Computed values

CaH2P2O7 (calcium dihydrogen pyrophosphate) (C2/c), T = 300 K by r²SCAN -> median lifetime of phonons carrying heat along the best-conducting direction 8.1 ps
KCr(SO4)2 (anhydrous chrome alum) (P-3), T = 300 K by r2SCAN+U -> median lifetime of heat-carrying phonons along the direction of lowest thermal conductivity 3.0 ps
Co(SO4)2 (C2/m), T = 300 K by r2SCAN+U+rVV10 -> median lifetime of phonons carrying heat along the best-conducting direction 3.2 ps
RbVO3 (Pbcm), at 300 K by r²SCAN -> median lifetime of phonons carrying heat along the best-conducting direction 0.87 ps
orthorhombic lithium copper vanadate, T = 300 K by r²SCAN -> median lifetime of heat-carrying phonons along the direction of lowest thermal conductivity 4.1 ps
BaPd(PO4)2 (C2/m), T = 300 K by r²SCAN -> median lifetime of heat-carrying phonons along the direction of lowest thermal conductivity 3.6 ps
AgH3C5O3S (P-1), at 300 K by r²SCAN -> median lifetime of phonons carrying heat along the best-conducting direction 8.8 ps
SrCoN3 (C2/m), T = 300 K by r²SCAN -> median lifetime of heat-carrying phonons along the direction of lowest thermal conductivity 7.1 ps
Cu2PO4 (P-1), T = 300 K by r²SCAN -> median lifetime of heat-carrying phonons along the direction of lowest thermal conductivity 1.7 ps
NiS2O6F2 (P-3), T = 300 K by r2SCAN+U+rVV10 -> median lifetime of heat-carrying phonons along the direction of lowest thermal conductivity 8.5 ps